Crystal  Space group  System  Theory  Remark  Result
Heusler LiNi2Sn  -  relaxed using the r2SCAN functional  PBEsol  the lattice has imaginary phonons at 295 K in one or more functionals  ρ₀λ product (constant mean free path approximation) 7.29 ×10⁻¹⁶ Ω m²
InTe  Fm-3m  r2SCAN structure  PBEsol  without dispersion, so weakly bound layers or chains may lie too far apart  ρ₀λ product (constant mean free path approximation) 11.9 ×10⁻¹⁶ Ω m²
Mg2Ni3Si  R-3m  -  r²SCAN + spin-orbit coupling  not checked against measurements  a-axis ρ₀λ figure of merit in the constant-mean-free-path approximation 28.2 ×10⁻¹⁶ Ω m²; c-axis ρ₀λ figure of merit in the constant-mean-free-path approximation 9.08 ×10⁻¹⁶ Ω m²; orientation-averaged ρ₀λ figure of merit in the constant-mean-free-path approximation 16.6 ×10⁻¹⁶ Ω m²
Ag2 Al7 Ca3  No. 166  relaxed using the r2SCAN functional  r²SCAN + spin-orbit coupling  -  a-axis ρ₀λ figure of merit in the constant-mean-free-path approximation 13.4 ×10⁻¹⁶ Ω m²; c-axis ρ₀λ figure of merit in the constant-mean-free-path approximation 26.1 ×10⁻¹⁶ Ω m²; ρλ (constant λ, from direction-averaged σ) 16.0 ×10⁻¹⁶ Ω m²
Au4 Ca3  No. 148  relaxed using the r2SCAN functional  r²SCAN + spin-orbit coupling  -  a-axis ρ₀λ figure of merit in the constant-mean-free-path approximation 29.2 ×10⁻¹⁶ Ω m²; c-axis ρ₀λ figure of merit in the constant-mean-free-path approximation 22.8 ×10⁻¹⁶ Ω m²; ρλ (constant λ, from direction-averaged σ) 26.7 ×10⁻¹⁶ Ω m²
Ca2 Ir2 Si1  No. 15  relaxed using the r2SCAN functional, b the shortest axis and a the longest  PBEsol  -  ρλ (constant λ, from direction-averaged σ) 38.4 ×10⁻¹⁶ Ω m²
Ni2 Ta1  No. 139  relaxed using the r2SCAN functional  r²SCAN + spin-orbit coupling  the lattice has imaginary phonons at 295 K in one or more functionals  a-axis ρ₀λ figure of merit in the constant-mean-free-path approximation 12.4 ×10⁻¹⁶ Ω m²; c-axis ρ₀λ figure of merit in the constant-mean-free-path approximation 16.5 ×10⁻¹⁶ Ω m²; ρλ (constant λ, from direction-averaged σ) 13.5 ×10⁻¹⁶ Ω m²
Li1 Rh1 Sn4  No. 140  relaxed using the r2SCAN functional  LAK  -  a-axis ρ₀λ figure of merit in the constant-mean-free-path approximation 59.7 ×10⁻¹⁶ Ω m²; c-axis ρ₀λ figure of merit in the constant-mean-free-path approximation 19.1 ×10⁻¹⁶ Ω m²; ρλ (constant λ, from direction-averaged σ) 34.9 ×10⁻¹⁶ Ω m²